First-principles data

With r2SCAN+rVV10, we obtain for the clean Al(110) surface after uptake of 2.2 F atoms/nm² (0.90 nm² surface cell) a pre-modification mean Bader charge of surface Al that becomes bonded to 1 added F of -0.07 e, a mean QTAIM (Bader) atomic charge of surface Al in the modified surface, 1 added F attached of 0.98 e, an initial mean bond distance to back-bonded Al neighbors, intact bonds, for surface Al that takes up 1 added F of 2.789 angstrom and an avg. Al-Al back bond length, modified surface, intact bonds, surface Al with 1 added F of 2.856 angstrom.
With r2SCAN+rVV10, we obtain for H-covered InP(110) at a coverage of 16.3 H atoms/nm², starting from the clean surface (1.47 nm² surface cell) (remark: a rebuilt layer, which a real surface needn't reach) a pre-modification mean Bader charge of surface P that becomes bonded to 1 added H of -0.96 e, a mean QTAIM (Bader) atomic charge of surface P in the modified surface, 1 added H attached of -0.16 e, an average initial length of the P–In back bonds left unbroken by the modification, for surface P atoms that bond to 1 added H of 2.555 angstrom and a final mean length of surviving P–In back bonds at surface P coordinated by 1 added H of 2.568 angstrom.
Calculations on bare TaN(100) in the cubic structure following fluorine adsorption, 15.6 × 10¹⁴ cm⁻² F added (0.77 nm² surface cell) with r2SCAN+rVV10 (remark: a rebuilt layer, which a real surface needn't reach; r2SCAN+rVV10's magnetism here may be an artefact; the slab may be too thin; the starting surface has a lower form) yield an average Bader atomic charge before the modification, for lifted surface Ta bonded to 1 of the added F of 1.65 e, a mean Bader charge after the modification, lifted surface Ta bonded to 1 F of the added atoms of 2.33 e, a Ta–N bond length before modification, averaged over the intact back bonds of raised surface Ta bonded to 1 added F of 2.233 angstrom and a mean intact Ta–N back-bond length after modification for a raised surface Ta atom bound to 1 added F of 2.214 angstrom.
With r2SCAN+rVV10, we obtain for silicon (100) surface, initially bare with p(2×2) buckled dimers, after adsorption of 6.8 × 10¹⁴ HBr molecules/cm² (1.18 nm² surface cell) (remark: a rebuilt layer, which a real surface needn't reach) a mean Bader charge before the modification (lifted surface Si bonded to 2 Br and 1 H of the added atoms) of -0.35 e, a mean Bader charge after the modification (lifted surface Si bonded to 2 Br and 1 H of the added atoms) of 1.99 e, a mean length of the intact back bonds to Si before the modification (lifted surface Si bonded to 2 Br and 1 H of the added atoms) of 2.338 Å and a mean length of the intact back bonds to Si after the modification (lifted surface Si bonded to 2 Br and 1 H of the added atoms) of 2.369 Å.
Calculations on the initially bare GaN(101̄0) surface at HCl coverage of 2.0 nm⁻² (0.99 nm² surface cell) with r2SCAN+rVV10 yield a pre-modification mean Bader charge of surface N that becomes bonded to 1 added H of -1.59 e, a mean QTAIM (Bader) atomic charge of surface N in the modified surface, 1 added H attached of -1.51 e, an average initial length of the N–Ga back bonds left unbroken by the modification, for surface N atoms that bond to 1 added H of 1.858 angstrom and a final mean length of surviving N–Ga back bonds at surface N coordinated by 1 added H of 1.935 angstrom.
Calculations on hydroxylated bixbyite In₂O₃(111) (3.4 bridging OH nm⁻²) after exchange of 1.1 OH nm⁻² for F (1.78 nm² surface cell) with r2SCAN+rVV10 yield a pre-modification mean Bader charge of surface In that becomes bonded to 1 added F of 1.97 e, a mean QTAIM (Bader) atomic charge of surface In in the modified surface, 1 added F attached of 1.99 e, an average initial length of the In–O back bonds left unbroken by the modification, for surface In atoms that bond to 1 added F of 2.204 angstrom and a final mean length of surviving In–O back bonds at surface In coordinated by 1 added F of 2.196 angstrom.
With r2SCAN+rVV10, we obtain for hydroxylated bixbyite Y2O3(111), with 3.1 bridging OH per nm², after adsorbing 0.5 HF per nm² (1.94 nm² cell) a pre-modification mean Bader charge of surface O that becomes bonded to 1 added H of -1.46 e, a mean QTAIM (Bader) atomic charge of surface O in the modified surface, 1 added H attached of -1.36 e, an average initial length of the O–Y back bonds left unbroken by the modification, for surface O atoms that bond to 1 added H of 2.216 angstrom and a final mean length of surviving O–Y back bonds at surface O coordinated by 1 added H of 2.464 angstrom.
With r2SCAN+rVV10, we obtain for the clean Cu(111) surface after uptake of 13.7 Br atoms/nm² (0.66 nm² surface cell) (remark: a rebuilt layer, which a real surface needn't reach) an average Bader atomic charge before the modification, for lifted surface Cu bonded to 3 of the added Br of -0.03 e, a mean Bader charge after the modification, lifted surface Cu bonded to 3 Br of the added atoms of 0.65 e, a ⟨d_Cu–Cu⟩ of intact back bonds prior to surface modification (lifted surface Cu bearing 3 added Br) of 2.518 angstrom and a Cu–Cu distance following modification, averaged over the intact back bonds of a lifted surface Cu carrying 3 added Br of 2.440 angstrom.
Calculations on the clean Ag(100) surface after uptake of 18.1 Cl atoms/nm² (1.33 nm² surface cell) with r2SCAN+rVV10 (remark: a rebuilt layer, which a real surface needn't reach) yield a pre-modification mean Bader charge of surface Ag that becomes bonded to 2 added Cl of 0.02 e, a mean QTAIM (Bader) atomic charge of surface Ag in the modified surface, 2 added Cl attached of 0.23 e, an initial mean bond distance to back-bonded Ag neighbors, intact bonds, for surface Ag that takes up 2 added Cl of 2.884 angstrom and an avg. Ag-Ag back bond length, modified surface, intact bonds, surface Ag with 2 added Cl of 2.882 angstrom.
Calculations on initially clean diamond(100)-(2×1) with symmetric dimers after adsorption of 4.0 H atoms per nm² (1.01 nm² surface cell) with r2SCAN+rVV10 (remark: r2SCAN+rVV10's magnetism here may be an artefact) yield a pre-modification mean Bader charge of surface C that becomes bonded to 1 added H of -0.04 e, a mean QTAIM (Bader) atomic charge of surface C in the modified surface, 1 added H attached of 0.03 e, an initial mean bond distance to back-bonded C neighbors, intact bonds, for surface C that takes up 1 added H of 1.469 angstrom and an avg. C-C back bond length, modified surface, intact bonds, surface C with 1 added H of 1.559 angstrom.
With r2SCAN+rVV10, we obtain for initially bare monoclinic ZrO2(-111), after adsorbing 5.3 HCl per nm² (1.33 nm² cell) (remark: a rebuilt layer, which a real surface needn't reach) a pre-modification mean Bader charge of surface Zr that becomes bonded to 1 added Cl of 2.65 e, a mean QTAIM (Bader) atomic charge of surface Zr in the modified surface, 1 added Cl attached of 2.65 e, an average initial length of the Zr–O back bonds left unbroken by the modification, for surface Zr atoms that bond to 1 added Cl of 2.162 angstrom and a final mean length of surviving Zr–O back bonds at surface Zr coordinated by 1 added Cl of 2.145 angstrom.
With r2SCAN+rVV10, we obtain for the initially clean α-Al₂O₃(0001) surface after adsorption of 10.2 HF molecules per nm² (1.37 nm² surface cell) (remark: a rebuilt layer, which a real surface needn't reach) an average Bader atomic charge before the modification, for lifted surface O bonded to 2 of the added H of -1.71 e, a mean Bader charge after the modification, lifted surface O bonded to 2 H of the added atoms of -1.33 e, an O–Al bond length before modification, averaged over the intact back bonds of raised surface O bonded to 2 added H of 1.687 angstrom and a mean intact O–Al back-bond length after modification for a raised surface O atom bound to 2 added H of 1.842 angstrom.
Calculations on initially bare monoclinic HfO2(-111), after replacing 10.7 O per nm² by S (1.31 nm² cell) with r2SCAN+rVV10 (remark: a rebuilt layer, which a real surface needn't reach) yield a pre-modification mean Bader charge of surface Hf that becomes bonded to 3 added S of 2.69 e, a mean QTAIM (Bader) atomic charge of surface Hf in the modified surface, 3 added S attached of 2.50 e, an average initial length of the Hf–O back bonds left unbroken by the modification, for surface Hf atoms that bond to 3 added S of 2.174 angstrom and a final mean length of surviving Hf–O back bonds at surface Hf coordinated by 3 added S of 2.108 angstrom.
With r2SCAN+rVV10, we obtain for initially bare α-quartz SiO2(0001), closed by siloxane bridges, after replacing 3.5 O per nm² by 2 F each (1.44 nm² cell) (remark: a rebuilt layer, which a real surface needn't reach) a pre-modification mean Bader charge of surface Si that becomes bonded to 1 added F of 3.35 e, a mean QTAIM (Bader) atomic charge of surface Si in the modified surface, 1 added F attached of 3.37 e, an average initial length of the Si–O back bonds left unbroken by the modification, for surface Si atoms that bond to 1 added F of 1.608 angstrom and a final mean length of surviving Si–O back bonds at surface Si coordinated by 1 added F of 1.615 angstrom.
Calculations on initially bare (110)-oriented rutile TiO₂ after replacement of 7.8 × 10¹⁴ O atoms/cm² with 2 Cl per atom removed (1.15 nm² surface cell) with r2SCAN+rVV10 (remark: a rebuilt layer, which a real surface needn't reach; sensitive to the slab's thickness) yield a pre-modification mean Bader charge of surface Ti that becomes bonded to 1 added Cl of 2.34 e, a mean QTAIM (Bader) atomic charge of surface Ti in the modified surface, 1 added Cl attached of 2.28 e, an average initial length of the Ti–O back bonds left unbroken by the modification, for surface Ti atoms that bond to 1 added Cl of 1.950 angstrom and a final mean length of surviving Ti–O back bonds at surface Ti coordinated by 1 added Cl of 1.938 angstrom.
With r2SCAN+rVV10, we obtain for the initially bare AlN(101̄0) surface at HF coverage of 4.3 nm⁻² (0.93 nm² surface cell) a pre-modification mean Bader charge of surface N that becomes bonded to 1 added H of -2.42 e, a mean QTAIM (Bader) atomic charge of surface N in the modified surface, 1 added H attached of -2.08 e, an average initial length of the N–Al back bonds left unbroken by the modification, for surface N atoms that bond to 1 added H of 1.804 angstrom and a final mean length of surviving N–Al back bonds at surface N coordinated by 1 added H of 1.886 angstrom.
With r2SCAN+rVV10, we obtain for HF-adsorbed β-Ga₂O₃(010) (rearranged, initially clean, 15.3 molecules/nm²) (1.37 nm² surface cell) (remark: a rebuilt layer, which a real surface needn't reach) a pre-modification mean Bader charge of surface O that becomes bonded to 1 added H of -1.31 e, a mean QTAIM (Bader) atomic charge of surface O in the modified surface, 1 added H attached of -1.30 e, an average initial length of the O–Ga back bonds left unbroken by the modification, for surface O atoms that bond to 1 added H of 1.910 angstrom and a final mean length of surviving O–Ga back bonds at surface O coordinated by 1 added H of 1.903 angstrom.
Calculations on the fluorinated (0001) surface of wurtzite ZnO (initial bridging F coverage 5.6 nm⁻²) at an adsorbed HF coverage of 0.9 nm⁻² (1.08 nm² surface cell) with r2SCAN+rVV10 (remark: a rebuilt layer, which a real surface needn't reach; the polar slab has an unscreened field) yield a pre-modification mean Bader charge of surface Zn that becomes bonded to 1 added F of 1.34 e, a mean QTAIM (Bader) atomic charge of surface Zn in the modified surface, 1 added F attached of 1.41 e, a mean bond distance ⟨r⟩ before surface treatment for the surviving backbonds to F and O of a surface Zn atom to which the treatment attaches 1 new F of 2.039 angstrom and a mean bond length of the unbroken Zn–F and Zn–O backbonds after surface modification (surface Zn bound to 1 of the added F atoms) of 2.054 angstrom.
With r2SCAN+rVV10, we obtain for the clean Ni(110) surface after uptake of 1.5 H atoms/nm² (0.68 nm² surface cell) (remark: its electronic state is in doubt) a pre-modification mean Bader charge of surface Ni that becomes bonded to 1 added H of 0.00 e, a mean QTAIM (Bader) atomic charge of surface Ni in the modified surface, 1 added H attached of 0.10 e, an initial mean bond distance to back-bonded Ni neighbors, intact bonds, for surface Ni that takes up 1 added H of 2.424 angstrom and an avg. Ni-Ni back bond length, modified surface, intact bonds, surface Ni with 1 added H of 2.436 angstrom.
With r2SCAN+rVV10, we obtain for initially bare Si0.5Ge0.5(100), with buckled dimers (p(2×2)), after adsorbing 1.6 HCl per nm² (1.23 nm² cell) (remark: one random arrangement of the alloy) a pre-modification mean Bader charge of surface Ge that becomes bonded to 1 added H of -0.03 e, a mean QTAIM (Bader) atomic charge of surface Ge in the modified surface, 1 added H attached of 0.11 e, an average initial length of the Ge–Si back bonds left unbroken by the modification, for surface Ge atoms that bond to 1 added H of 2.468 angstrom and a final mean length of surviving Ge–Si back bonds at surface Ge coordinated by 1 added H of 2.419 angstrom.
Calculations on 4H-SiC(0001) with 1 ML of OH atop Si, after OH-to-Cl exchange at 1.0 sites per nm² (0.98 nm² surface cell) with r2SCAN+rVV10 (remark: on the hexagonally stacked one of this polytype's two terraces; the starting surface has a lower form) yield a pre-modification mean Bader charge of surface Si that becomes bonded to 1 added Cl of 3.02 e, a mean QTAIM (Bader) atomic charge of surface Si in the modified surface, 1 added Cl attached of 2.92 e, an average initial length of the Si–C back bonds left unbroken by the modification, for surface Si atoms that bond to 1 added Cl of 1.877 angstrom and a final mean length of surviving Si–C back bonds at surface Si coordinated by 1 added Cl of 1.871 angstrom.
Calculations on the clean Mo(110) surface after uptake of 14.3 S atoms/nm² (0.84 nm² surface cell) with r2SCAN+rVV10 (remark: a rebuilt layer, which a real surface needn't reach) yield an average Bader atomic charge before the modification, for lifted surface Mo bonded to 4 of the added S of -0.07 e and a mean Bader charge after the modification, lifted surface Mo bonded to 4 S of the added atoms of 1.44 e.
With r2SCAN+rVV10, we obtain for hydroxylated MgO(111) with 13.1 bridging OH/nm², plus 4.4 adsorbed HF/nm² (0.92 nm² surface cell) (remark: a rebuilt layer, which a real surface needn't reach) a pre-modification mean Bader charge of surface Mg that becomes bonded to 1 added F of 1.75 e, a mean QTAIM (Bader) atomic charge of surface Mg in the modified surface, 1 added F attached of 1.75 e, an average initial length of the Mg–O back bonds left unbroken by the modification, for surface Mg atoms that bond to 1 added F of 2.067 angstrom and a final mean length of surviving Mg–O back bonds at surface Mg coordinated by 1 added F of 2.063 angstrom.
Calculations on a rearranged form of bare β-Si3N4(0001), after replacing 2 N by 3 O at 1.3 places per nm² (1.50 nm² surface cell) with r2SCAN+rVV10 (remark: a rebuilt layer, which a real surface needn't reach) yield a pre-modification mean Bader charge of surface Si that becomes bonded to 1 added O of 3.12 e, a mean QTAIM (Bader) atomic charge of surface Si in the modified surface, 1 added O attached of 3.23 e, an average initial length of the Si–N back bonds left unbroken by the modification, for surface Si atoms that bond to 1 added O of 1.750 angstrom and a final mean length of surviving Si–N back bonds at surface Si coordinated by 1 added O of 1.734 angstrom.
With r2SCAN+rVV10, we obtain for monolayer MoS₂ with 11.5 F per nm² adsorbed (1.40 nm² surface cell) (remark: a rebuilt layer, which a real surface needn't reach; its electronic state is in doubt) an average Bader atomic charge before the modification, for lifted surface Mo bonded to 4 of the added F of 1.33 e, a mean Bader charge after the modification, lifted surface Mo bonded to 4 F of the added atoms of 2.28 e, a Mo–S bond length before modification, averaged over the intact back bonds of raised surface Mo bonded to 4 added F of 2.403 angstrom and a mean intact Mo–S back-bond length after modification for a raised surface Mo atom bound to 4 added F of 2.323 angstrom.
With r2SCAN+rVV10, we obtain for a rearranged model of amorphous InGaZnO₄ with OH termination in which bromine replaces 3.4 OH groups per square nanometer (1.16 nm² surface cell) (remark: a rebuilt layer, which a real surface needn't reach; one patch of a glass that a learned potential made) a pre-modification mean Bader charge of surface In that becomes bonded to 1 added Br of 1.98 e, a mean QTAIM (Bader) atomic charge of surface In in the modified surface, 1 added Br attached of 1.88 e, an average initial length of the In–O back bonds left unbroken by the modification, for surface In atoms that bond to 1 added Br of 2.201 angstrom and a final mean length of surviving In–O back bonds at surface In coordinated by 1 added Br of 2.137 angstrom.
Calculations on Br-covered Ge(100) at 12.5 Br atoms/nm², starting from the clean p(2×2) buckled-dimer surface (1.28 nm² surface cell) with r2SCAN+rVV10 (remark: a rebuilt layer, which a real surface needn't reach) yield an average Bader atomic charge before the modification, for lifted surface Ge bonded to 2 of the added Br of 0.07 e, a mean Bader charge after the modification, lifted surface Ge bonded to 2 Br of the added atoms of 0.83 e, a ⟨d_Ge–Ge⟩ of intact back bonds prior to surface modification (lifted surface Ge bearing 2 added Br) of 2.531 angstrom and a Ge–Ge distance following modification, averaged over the intact back bonds of a lifted surface Ge carrying 2 added Br of 2.529 angstrom.
With r2SCAN+rVV10, we obtain for F/NiSi(010) (coverage 10.6 atoms nm⁻², clean starting surface, Pnma cell with b shortest) (1.13 nm² surface cell) (remark: a rebuilt layer, which a real surface needn't reach; the starting surface has a lower form) a pre-modification mean Bader charge of surface Si that becomes bonded to 1 added F of 0.29 e, a mean QTAIM (Bader) atomic charge of surface Si in the modified surface, 1 added F attached of 1.30 e, an average length of intact back bonds to Ni and Si before modification, for surface Si that bonds to 1 added F of 2.372 angstrom and an avg. length of intact Si–Ni/Si–Si back bonds, after modification, surface Si with 1 added F of 2.311 angstrom.
With r2SCAN+rVV10, we obtain for initially bare RuAl(110), after adsorbing 8.0 H per nm² (1.00 nm² cell) (remark: r2SCAN+rVV10's magnetism here may be an artefact) a pre-modification mean Bader charge of surface Al that becomes bonded to 2 added H of 1.72 e, a mean QTAIM (Bader) atomic charge of surface Al in the modified surface, 2 added H attached of 2.09 e, an average initial length of the Al–Ru back bonds left unbroken by the modification, for surface Al atoms that bond to 2 added H of 2.574 angstrom and a final mean length of surviving Al–Ru back bonds at surface Al coordinated by 2 added H of 2.573 angstrom.
With r2SCAN+rVV10, we obtain for initially bare NiAl(110), after adsorbing 13.0 Br per nm² (0.92 nm² cell) (remark: a rebuilt layer, which a real surface needn't reach) an average Bader atomic charge before the modification, for lifted surface Al bonded to 4 of the added Br of 1.51 e and a mean Bader charge after the modification, lifted surface Al bonded to 4 Br of the added atoms of 2.36 e.
With r2SCAN+rVV10, we obtain for HCl-adsorbed hydroxylated hexagonal La₂O₃(0001) (5.0 HCl nm⁻², rearranged OH termination) (1.20 nm² surface cell) (remark: a rebuilt layer, which a real surface needn't reach) a pre-modification mean Bader charge of surface La that becomes bonded to 2 added Cl of 2.16 e, a mean QTAIM (Bader) atomic charge of surface La in the modified surface, 2 added Cl attached of 2.18 e, an average initial length of the La–O back bonds left unbroken by the modification, for surface La atoms that bond to 2 added Cl of 2.564 angstrom and a final mean length of surviving La–O back bonds at surface La coordinated by 2 added Cl of 2.487 angstrom.
With r2SCAN+rVV10, we obtain for hydroxylated rutile SnO2(110), with 4.7 terminal OH and 4.7 bridging OH per nm², after replacing 9.3 OH per nm² by Cl (1.29 nm² surface cell) (remark: sensitive to the slab's thickness) a pre-modification mean Bader charge of surface Sn that becomes bonded to 1 added Cl of 2.60 e, a mean QTAIM (Bader) atomic charge of surface Sn in the modified surface, 1 added Cl attached of 2.52 e, an average initial length of the Sn–O back bonds left unbroken by the modification, for surface Sn atoms that bond to 1 added Cl of 2.078 angstrom and a final mean length of surviving Sn–O back bonds at surface Sn coordinated by 1 added Cl of 2.086 angstrom.